GaCsS2-mC16, (001) surface, d_slab = 13.8 Å; SCAN; ionisation energy 5.48 eV
HfSSe in P3m1, sheet, 5 layers; DFT (PBE); ionisation energy 5.70 eV
ordered Ge0.4Si0.6 in C2/m, #12, (001) surface, H-capped slab of thickness 10.7 Å; HSE06@PBE; ionisation energy 5.20 eV
WS2, neutral antisite S on the W sublattice (SW) in a sheet, calculated in a cell of 36 atoms; hybrid DFT (HSE06); ionisation energy 5.57 eV
ordered AlSe0.5S0.5 in P3m1, #156, two-dimensional crystal, 4L; HSE06@PBE (remark: doubtful); ionisation energy 6.07 eV
SnPbSSe in R3m, #160, (11-20) surface, d_slab = 8.4 Å; hybrid DFT (HSE06); ionisation energy 4.74 eV
BiSbTe3 in R3m, #160, two-dimensional crystal, layer count 1; DFT (LDA); ionisation energy 5.28 eV
NaBS2 in P21/c, #14, (010) surface, d_slab = 8.2 Å; hybrid DFT (HSE06); ionisation energy 5.83 eV